Calculated properties

KRhS2 in P-3m1 by AM05 → heat of formation -0.7 eV atom⁻¹